Calculated properties

r2SCAN+D3(BJ) run on Cu1 O3 Se1 (space group P-1, No. 2), P = 6 GPa (remark: not the ground state) finished: lattice constant a = 3.509 Å, lattice constant b = 5.348 Å, lattice constant c = 6.596 Å, density = 5.410 g/cm³, mean distance to the nearest neighbour = 1.754 Å, shortest distance from O to its first shell of neighbours = 1.670 Å
GAM run on intermetallic Zr2ZnIn (space group Pmmm, No. 47) finished: formation energy = -0.2 eV/atom